## hydroxylated α-Al₂O₃(1-102) (4.1 terminal OH/nm², 4.1 bridging OH/nm²), C atom (bonded to 3 H and C) of intact adsorbed acetic acid, coverage 0.82 per nm²
r2SCAN on r2SCAN+rVV10 geometries results
remark: a bond of the surface opens
ground-state Bader charge of C: -0.07 e
Bader atomic charge q(C) in the core-hole final state, hole charge counted: -1.12 e
extra electrons in the adsorbate's Bader volumes with the core hole relative to the ground state (overestimate of charge transfer): 0.19

## bare m-ZrO₂(-111) surface, C atom (in C4H12HfN2; bonded to 3 H and N; one of 4 alike) of the adsorbed product of the step Hf(NMe2)3* → Hf(NMe2)2* + NMe2* (earlier: Hf(NMe2)4 dissociates at its bond to NMe2), coverage 0.75 per nm²
r2SCAN on r2SCAN+rVV10 geometries results
remark: the product may have lower forms
ground-state Bader charge of C: 0.25 e
Bader atomic charge q(C) in the core-hole final state, hole charge counted: -0.81 e
extra electrons in the adsorbate's Bader volumes with the core hole relative to the ground state (overestimate of charge transfer): 0.20
max–min spread in initial-state C 1s chemical shifts among like atoms: 0.48 eV

## Ru(0001) slab with an ordered (2×2) overlayer of O adatoms in threefold hcp positions (¼ monolayer), C atom (bonded to 3 H and Si; one of 3 alike) of intact adsorbed SiMe3(OH), coverage 0.99 per nm²
r2SCAN on r2SCAN+rVV10 geometries results
ground-state Bader charge of C: -0.77 e
max–min spread in initial-state C 1s chemical shifts among like atoms: 0.14 eV

## bare Mo(110) surface, C atom (bonded to 3 H and C; one of 3 alike) of intact adsorbed tBuNH2, coverage 0.89 per nm²
r2SCAN on r2SCAN+rVV10 geometries results
ground-state Bader charge of C: 0.00 e
Bader atomic charge q(C) in the core-hole final state, hole charge counted: -1.11 e
extra electrons in the adsorbate's Bader volumes with the core hole relative to the ground state (overestimate of charge transfer): 0.39
max–min spread in initial-state C 1s chemical shifts among like atoms: 0.06 eV

## clean hexagonal La₂O₃(0001), C atom (in C5H7O2; bonded to H and 2 C) of reacted acetylacetone (enol) (split into C5H7O2 (on La) and H (on O)), coverage 0.83 per nm²
r2SCAN on r2SCAN+rVV10 geometries results
remark: other products may be lower
ground-state Bader charge of C: 0.02 e

## bare m-HfO₂(001) surface, C atom (in C6H15O3Si; bonded to 3 H and C; one of 3 alike) of reacted Si(OEt)4 (split into C6H15O3Si (on Hf and O) and C2H5O (on Hf)), coverage 0.95 per nm²
r2SCAN on r2SCAN+rVV10 geometries results
remark: the surface is metastable, as it has a lower form; other products may be lower
ground-state Bader charge of C: 0.04 e
Bader atomic charge q(C) in the core-hole final state, hole charge counted: -1.11 e
extra electrons in the adsorbate's Bader volumes with the core hole relative to the ground state (overestimate of charge transfer): 0.10
max–min spread in initial-state C 1s chemical shifts among like atoms: 0.40 eV